First-principles data

Q: What does HSE06 give for a pair made of Zn on a lattice site and Zn on a lattice site in diamond cubic Si (Fd-3m) (charge 0, spin 1, about D3d symmetry, nucleus: Si with 3 Si at 2.34 to 2.36 Å and 1 Zn at 2.38 Å, with the most spin, mean of 6 alike) (remark: the ground state is unsure; probably depends on the cell's size; the isotropic part lacks core polarization)?
A: The ²⁹Si A-tensor principal component of least magnitude is -7.86 MHz, the ²⁹Si A-tensor principal component of second-largest magnitude is -8.78 MHz and the ²⁹Si principal hyperfine coupling constant of largest magnitude is -32.4 MHz.

Task: estimate the HSE06 result for interstitial Ti in 4H-SiC (P63mc) (4H polytype, charge +2, spin 1, about C3v symmetry, nucleus: Si with 4 C at 1.88 Å, 3.95 Å from the atom with the most spin, mean of 3 alike) (remark: the isotropic part lacks core polarization).
Answer: ²⁹Si A-tensor principal component of least magnitude 4.56 MHz, ²⁹Si A-tensor principal component of second-largest magnitude 4.66 MHz and ²⁹Si principal hyperfine coupling constant of largest magnitude 5.21 MHz